Simulation summary

r²SCAN + Landauer transport predicts that S substituting for Co at the Σ9 (221)[1-10] symmetric tilt grain boundary in fluorite CoSi2 (2.36 solute atoms per nm²) (remark: this method missed its lab check on pure metals' clean boundaries; the solute hardly binds there; the solute's site lies off the boundary plane; the solute changed the boundary's structure; may not be converged) has a solute-induced increase in specific grain boundary resistance of 0.9 fΩ m², a Sharvin-corrected specific resistance of 2.88 fΩ m², a mean electron reflection probability of 70.1 % and a G/A (Landauer) of 0.2431 ×10¹⁵ S/m².

ωB97M-V/SMD//B3LYP-D4 predicts that the first transition state in the aqueous cleavage of the Si-Si bond of Si(OSiH3)3-SiH3 (a cluster model of silicon under its native oxide) by OH⁻ (3 further explicit waters, etchant at 1 mol/L, associative path; at this point: Si-O forms and H transfer) has a WBI(Si–Si_leaving) of 0.91, a charge of the central Si in Knizia's intrinsic atomic orbital scheme of 1.51 e, a q_IAO(leaving Si) of 0.35 e and a bond order (Wiberg) of the nascent Si–O bond of 0.06.